Simulation summary

Q: What does optB86b-vdW give for ordered Sn<sub>0.5</sub>Si<sub>0.5</sub> (No. 119)?
A: The N(E) within ~0.4 eV of E<sub>F</sub> is 0.132 states/eV per atom.

Q: What does AM05 give for a H<sub>i</sub><sup>0</sup> center in TaCu (No. 166) (periodic cell with 32 atoms)?
A: The N(E) within ~0.4 eV of E<sub>F</sub> is 0.718 states/eV per atom.

Task: estimate the PBE+D3(BJ) result for Ba<sub>2</sub>CuHgS<sub>4</sub> (No. 123) (remark: doubtful).
Answer: N(E) within ~0.4 eV of E<sub>F</sub> 0.113 states/eV per atom

Q: What does r²SCAN give for a P<sub>i</sub><sup>0</sup> center in GaBPAs (No. 160) (periodic cell with 28 atoms)?
A: The N(E) within ~0.4 eV of E<sub>F</sub> is 0.145 states/eV per atom.

Q: What does PBEsol give for Hf<sub>4</sub>Zr<sub>2</sub>AlGa (No. 25)?
A: The N(E) within ~0.4 eV of E<sub>F</sub> is 0.942 states/eV per atom.

Q: What does PBEsol give for C11b Cr<sub>2</sub>Al (No. 139)?
A: The N(E) within ~0.4 eV of E<sub>F</sub> is 0.770 states/eV per atom.

Task: estimate the PBE result for an In<sub>N</sub><sup>0</sup> center in rock-salt InN (periodic cell with 32 atoms) (remark: doubtful).
Answer: N(E) within ~0.4 eV of E<sub>F</sub> 0.224 states/eV per atom

Task: estimate the PBEsol result for a N<sub>i</sub><sup>0</sup> center in LiIn (No. 221) (periodic cell with 32 atoms).
Answer: N(E) within ~0.4 eV of E<sub>F</sub> 0.303 states/eV per atom

Q: What does r²SCAN give for Ca2In (Pnma)?
A: The N(E) within ~0.4 eV of E<sub>F</sub> is 0.697 states/eV per atom.

Task: estimate the revPBE result for an Ag<sub>Au</sub> center in PdAu (No. 166) (biaxially strained by +0.8% in the (0001) plane ({111} in cubic notation), substituted fraction 1/16) (remark: doubtful).
Answer: N(E) within ~0.4 eV of E<sub>F</sub> 0.612 states/eV per atom

Task: estimate the r²SCAN result for a Cu<sub>Au</sub> center in LaAu (No. 63) (-0.5% (001) epitaxial strain, dopant fraction 1/12).
Answer: N(E) within ~0.4 eV of E<sub>F</sub> 0.742 states/eV per atom

Q: What does PBEsol give for a Hg<sub>In</sub> center in Ni<sub>6</sub>InAs (No. 123) (on 1 of 4 sublattice sites) (remark: doubtful)?
A: The N(E) within ~0.4 eV of E<sub>F</sub> is 0.743 states/eV per atom.

Task: estimate the PBEsol result for a neutral N vacancy (next to 6 Ta) in TaNbN2 (P-6m2) (32-atom cell).
Answer: N(E) within ~0.4 eV of E<sub>F</sub> 0.204 states/eV per atom

Q: What does PBEsol give for a Pt<sub>i</sub><sup>0</sup> center in PtNi<sub>3</sub>Si<sub>4</sub> (No. 26) (periodic cell with 32 atoms)?
A: The N(E) within ~0.4 eV of E<sub>F</sub> is 0.292 states/eV per atom.

Q: What does PBE give for a V<sub>Li</sub><sup>0</sup> center (site 1 of 2) in Li<sub>2</sub>FeNiO<sub>4</sub> (No. 119) (periodic cell with 32 atoms) (remark: doubtful)?
A: The N(E) within ~0.4 eV of E<sub>F</sub> is 0.479 states/eV per atom, the electron spin polarization in an energy window around E<sub>F</sub> is -35.04 % and the net μ<sub>spin</sub> per cell is 12.94 μB.

Task: estimate the revPBE result for Sn<sub>2</sub>Mo<sub>2</sub>Se<sub>7</sub>S (No. 6).
Answer: N(E) within ~0.4 eV of E<sub>F</sub> 0.365 states/eV per atom

Q: What does rev-vdW-DF2 give for a Br<sub>Se</sub> center (next to 2 Nb and 1 W) in NbWS<sub>3</sub>Se (No. 1) (on 1 of 4 sublattice sites)?
A: The N(E) within ~0.4 eV of E<sub>F</sub> is 0.401 states/eV per atom.

Q: What does PBEsol give for majindeite (Mg<sub>2</sub>Mo<sub>3</sub>O<sub>8</sub>) (remark: doubtful: the cell's symmetry or starting geometry may have kept it from a lower structure)?
A: The N(E) within ~0.4 eV of E<sub>F</sub> is 0.074 states/eV per atom.

Q: What does PBE+D3(BJ) give for a Fe<sub>Mo</sub> center in TaMoS<sub>2</sub>Se<sub>2</sub> (No. 187) (ε<sub>biaxial</sub> = -3%, strain plane (0001) in the ordered-cell basis, doping level 1/4)?
A: The N(E) within ~0.4 eV of E<sub>F</sub> is 0.600 states/eV per atom, the electron spin polarization in an energy window around E<sub>F</sub> is 13.49 %, the net μ<sub>spin</sub> per cell is 1.191 μB and the highest spin moment of any atom is 1.538 μB.

Q: What does PBEsol give for Nb<sub>4</sub>CoP (No. 124)?
A: The N(E) within ~0.4 eV of E<sub>F</sub> is 0.895 states/eV per atom.

Task: estimate the r²SCAN result for CoNiCu2 (P4mm) (under -3.6% of biaxial strain in the (001) plane).
Answer: N(E) within ~0.4 eV of E<sub>F</sub> 0.644 states/eV per atom, electron spin polarization in an energy window around E<sub>F</sub> -55.66 % and highest spin moment of any atom 1.851 μB

Q: What does PBE give for As substituting for Ge in Si2CGe (P-4m2) (1 in 8)?
A: The N(E) within ~0.4 eV of E<sub>F</sub> is 0.139 states/eV per atom.

Task: estimate the LDA result for Au<sub>3</sub>CuBi<sub>2</sub>In<sub>2</sub>Sn (No. 156).
Answer: N(E) within ~0.4 eV of E<sub>F</sub> 0.369 states/eV per atom

Task: estimate the PBEsol result for a 2D sheet of SnSeTe.
Answer: N(E) within ~0.4 eV of E<sub>F</sub> 0.303 states/eV per atom